Formula	Symmetry	Case	Method	Remark	Result
monoclinic ZrHfO4 (100) surface	P2_1	5.0 Å film	DFT (PBEsol)	-	surface energy 1.70 J/m²
1T-RhTe2	P-3m1	-	DFT (PBE)	doubtful: it includes the strain energy of another functional's geometry	formation energy -0.37 eV per atom
rhombohedral Al2CTe (11-20) surface	R3m	10.8 Å film	DFT-LDA	-	ionization potential 4.59 eV
monoclinic GeSi3C3Sn	Cm	-	HSE06 hybrid DFT	-	calculated smallest direct gap 0.659 eV
trigonal PdCo (10-10) surface	P-3m1	4.5 Å film	vdW-DF2	-	density of states within about 0.2 eV of the Fermi level 1.136 states/eV per atom; spin polarisation near the Fermi level -71.08 %; largest spin moment on one atom 1.907 μB
monoclinic Ga3InN4 (010) surface	Cm	8.2 Å film	optB86b-vdW	-	ionization potential 5.78 eV
trigonal SnGe2SeTe2	P3m1	-	PET-OMat-S (machine-learned potential)	-	bulk modulus 30 GPa
tetragonal NaBH4 (001) surface	P4_2/nmc	14.5 Å film	r2SCAN meta-GGA	-	ionization potential 7.12 eV
cubic CoAl3	Pm-3m	-	MS2	doubtful: it includes the strain energy of another functional's geometry	energy of mixing from Al and Co in the Fm-3m structure -167.7 meV/atom
orthorhombic Zn2Mg3O5 (001) surface	Immm	22.5 Å film	PBE+D3(BJ)	-	calculated smallest direct gap 1.404 eV
tetragonal Ni9Fe2Mn	P4/mmm	-	DFT (PBEsol)	-	lattice constant a 3.496 Å; lattice constant c 10.49 Å
CdZnO2	-	(110)-oriented film, about 9 Å thick ({100} on the underlying cubic axes), with Ca for the outermost Cd	DFT (PBE)	-	ionization potential 3.90 eV
triclinic Nb8As5P3	P1	-	DFT (PBE)	-	density 7.369 g/cm³; mean distance to the nearest neighbour 2.578 Å; lattice constant a 6.296 Å; lattice constant b 6.841 Å; lattice constant c 6.861 Å; mean distance from P to its 6 nearest neighbours 2.580 Å
triclinic Ga2Mg4Ag2Se3S5	P1	-	DFT (PBEsol)	doubtful	hole mass (harmonic mean over directions) 1.236 m_e
trigonal Ga3SbAs2	P3m1	V_Sb⁰ (site 1 of 2), 48-atom cell	DFT (PBEsol)	doubtful: the moment doesn't fit the electron count, so bands are partly filled on this k-mesh	net spin moment of the cell 0.555 μB; largest spin moment on one atom 0.046 μB
Cu3Au-type Au3Pd	-	-	r2SCAN meta-GGA	-	density of states within about 0.4 eV of the Fermi level 0.348 states/eV per atom